r2SCAN+rVV10 run on unsupported 8-cation-layer (101) slab cleaved from ferroelectric o-ZrO2 (Pca21), polar along c, each face carrying 3 NH in place of 3 O per 37 Å² (remark: not checked against measurements; it may have no barrier to the lower form; only metastable) finished: average Bader charge on the cations of cation plane 7, counting from the surface with positive polarization charge = 2.62 e, average Bader charge on the cations of cation plane 8, counting from the surface with positive polarization charge = 2.52 e
r2SCAN+rVV10 run on a free-standing (210) film of 8 cation layers cut from antipolar orthorhombic (Pbca) Hf0.5Zr0.5O2, indexed on a 10.0 × 5.2 × 5.1 Å cell, Hf and Zr in alternate planes, with 6 H2O taken up on each face per 73 Å² cell (remark: not checked against measurements; sensitive to the arrangement of H) finished: mean cation Bader charge Q_B in cation layer 7 from the higher-vacuum-level side = 2.68 e, mean cation Bader charge Q_B in cation layer 8 from the higher-vacuum-level side = 2.68 e